ScInTe2 (space group P-3m1) | PBEsol | elastic Debye temperature: 197.2 K
LiAgPb2S3 (space group Cm), on the lattice of NaLiPb2S3 | PBEsol | elastic Debye temperature: 175.0 K | hole mass (harmonic mean over directions): 1.003 m_e
Cs2SrZn2S4 (space group C2/m) | r2SCAN | elastic Debye temperature: 227.5 K
In3GaN3Sb (space group Amm2) | PBEsol | elastic Debye temperature: 270.3 K
NbCo2Cu (space group I4/mmm) | PBEsol | elastic Debye temperature: 415.7 K
BaZrN2 (space group I-42d) | r2SCAN | elastic Debye temperature: 290.5 K
InB3SbAs3 (space group P1) | r2SCAN | elastic Debye temperature: 431.5 K
ordered Cs0.5K0.5GeH3 (space group Pm) | HSE06 | elastic Debye temperature: 174.3 K
Ga3Al3N5P (space group Pmm2) | SevenNet-0 (machine-learned potential) | elastic Debye temperature: 569.6 K
CdAlPTe (space group R3m) | PBEsol | elastic Debye temperature: 258.7 K
ordered In0.2Al0.8As0.8Sb0.2 (space group I-4m2), in the GaAl4As4Sb lattice | r2SCAN | elastic Debye temperature: 338.9 K
K2CdGe (space group Cmcm), in the K2CdSn lattice | r2SCAN | elastic Debye temperature: 144.5 K